Computed values

Ti_6 cluster supported on a MoS2 monolayer, most stable structure located, not reacted with the substrate
functional: HSE06+D3(BJ)//r²SCAN+rVV10
remark: the same calculation in r2SCAN+rVV10 missed its lab check; rests on an intact structure that is metastable against reacting with the surface
−E_form per atom of the adsorbed cluster, relative to isolated adatoms (positive = stable): 1.02 eV
per-atom atomization energy of the supported cluster, to free atoms and the bare surface: 3.43 eV
E_4 + E_2 − EN (adsorbed clusters, N the total number of atoms): 1.64 eV

Ti_3 cluster on the clean TiN(100) surface, most stable structure located, not reacted with the substrate
functional: RPBE
remark: the same calculation in r2SCAN+rVV10 missed its lab check; its magnetic state differs between methods
−E_form per atom of the adsorbed cluster, relative to isolated adatoms (positive = stable): 0.93 eV
detachment energy of one atom to an isolated adatom: 1.36 eV
excess energy per atom relative to the bulk metal: 1.42 eV
per-atom atomization energy of the supported cluster, to free atoms and the bare surface: 3.39 eV